Simulation summary

Task: estimate the r²SCAN on r²SCAN+rVV10 geometries result for a Ta atom (bonded to 5 N) of intact adsorbed Ta(NMe2)5 on clean C54-TiSi₂(001) slab (coverage 0.64 per nm²) (remark: the thin slab distorts; the surface is metastable, as it has a lower form; at best metastable, as a reacted form is lower; a charge-transfer final state, so the main line may lie higher).
Answer: Bader charge of Ta (with the core hole, counting its charge) 2.17 e and adsorbate's gain of Bader electrons with the core hole (which overstates the charge transfer) 0.78

Q: What does r²SCAN on r²SCAN+rVV10 geometries give for a Ta atom (in C12H29N3Ta; bonded to 3 N, and to 3 O of the surface) of the adsorbed product of the step O-H* + Ta(NtBu)(NEt2)3 → O-Ta(NtBu)(NEt2)2* + HNEt2 on hydroxylated monoclinic ZrO2(001), with 7.5 bridging OH per nm² (coverage 0.93 per nm²) (remark: the product may have lower forms)?
A: The Bader charge of Ta (ground state) is 2.55 e, the Bader charge of Ta (with the core hole, counting its charge) is 2.36 e and the adsorbate's gain of Bader electrons with the core hole (which overstates the charge transfer) is 0.30.

Q: What does r²SCAN on r²SCAN+rVV10 geometries give for a Ta atom (bonded to 5 Cl, and to 2 N of the surface) of intact adsorbed TaCl5 on bare AlN(101̄0) surface (coverage 1.08 per nm²) (remark: partly dissociated, with a bond stretched by over 18%; at best metastable, as a reacted form is lower; less sure, as electrons probably drifted into a level that the hole pulls down)?
A: The Bader charge of Ta (with the core hole, counting its charge) is 2.13 e and the adsorbate's gain of Bader electrons with the core hole (which overstates the charge transfer) is 0.73.

Task: estimate the r2SCAN result for a Ta atom (bonded to 6 O at 1.80 to 2.33 Å; 4.0 Å into the amorphous Ta2O5 from the electrode's outer plane) in a stack of amorphous Ta2O5 between TiN(001) electrodes (remark: one small model of the interface).
Answer: Bader charge of Ta (ground state) 2.95 e

Task: estimate the r²SCAN on r²SCAN+rVV10 geometries result for a surface Ta atom (bonded to H and 10 Ta; level with the adsorbate-free surface's top heavy atom; one of 4 alike) beside the adsorbed product of the step SiH3* → SiH2* + H* (earlier: SiH4 dissociates at its bond to H) on clean (110) surface of tantalum (coverage 0.81 per nm²) (remark: the product may have lower forms).
Answer: Bader charge of Ta (ground state) 0.06 e, Bader charge of Ta (with the core hole, counting its charge) -0.63 e and range of the initial-state Ta 4f7/2 shifts over the like atoms (highest less lowest) 0.22 eV

Q: What does r²SCAN on r²SCAN+rVV10 geometries give for a surface Ta atom (bonded to 5 N, and to Cl and Ta of the adsorbate; 0.5 Å below the adsorbate-free surface's top heavy atom; one of 2 alike) beside intact adsorbed TaCl5 on clean cubic TaN(100) in a distorted geometry (coverage 0.65 per nm²) (remark: the thin slab distorts; the surface is metastable, as it has a lower form)?
A: The Bader charge of Ta (ground state) is 1.80 e and the Bader charge of Ta (with the core hole, counting its charge) is 1.32 e.

Task: estimate the r²SCAN on r²SCAN+rVV10 geometries result for a Ta atom (bonded to 5 N, and to O of the surface) of intact adsorbed Ta(NMe2)5 on dried a-SiO₂ with strained, exposed Si atoms and 1.4 free OH groups per nm² (coverage 0.69 per nm²) (remark: one small patch, and a learned potential made the glass; the surface is metastable, as it has a lower form; at best metastable, as a reacted form is lower).
Answer: Bader charge of Ta (ground state) 2.62 e, Bader charge of Ta (with the core hole, counting its charge) 2.31 e and adsorbate's gain of Bader electrons with the core hole (which overstates the charge transfer) 0.17

Q: What does r2SCAN give for Ta on Al's site in OsAl (space group Pm-3m)?
A: The Bader charge of Ta is 1.58 e, the magnetic moment of Ta is 0 μB, the relaxation volume is 5.7 Å³, the shortest Ta-Os distance is 2.65 Å and the shortest Ta-Al distance is 3.00 Å.

Q: What does r2SCAN give for vacancy-assisted tantalum migration in ScAl (space group Pm3̄m, cubic) (on Sc's site, paired with a vacancy of Sc)?
A: The Bader charge of Ta (in the lowest state) is -0.61 e, the magnetic moment of Ta (in the lowest state) is 0 μB, the relaxation volume (in the lowest state) is -17.8 Å³, the shortest Ta-Al distance (in the lowest state) is 2.82 Å and the shortest Ta-Sc distance (in the lowest state) is 3.25 Å.

Task: estimate the r2SCAN result for Ta migration by the interstitial mechanism in WN (space group Pm-3m).
Answer: Bader charge of Ta (at the transition state) 1.86 e, magnetic moment of Ta (at the transition state) 0 μB, relaxation volume (at the transition state) 20.6 Å³ and shortest Ta-N distance (at the transition state) 2.05 Å

Task: estimate the r2SCAN result for migration of the tantalum interstitial in Mo₂C (space group Pbcn, orthorhombic) (axes a < c < b).
Answer: Bader charge of Ta (in the lowest state) 1.41 e, magnetic moment of Ta (in the lowest state) 0 μB, relaxation volume (in the lowest state) 18.4 Å³ and shortest Ta-C distance (in the lowest state) 2.12 Å

Task: estimate the r²SCAN on r²SCAN+rVV10 geometries result for a Ta atom (in Cl4Ta; bonded to 4 Cl, and to N of the surface) of the adsorbed product of the step N-H* + TaCl5 → N-TaCl4* + HCl on β-Si₃N₄(0001) termination carrying 6.0 NH₂ + 6.0 NH per nm² (coverage 0.67 per nm²) (remark: the product may have lower forms).
Answer: Bader charge of Ta (ground state) 2.46 e, Bader charge of Ta (with the core hole, counting its charge) 2.21 e and adsorbate's gain of Bader electrons with the core hole (which overstates the charge transfer) 0.52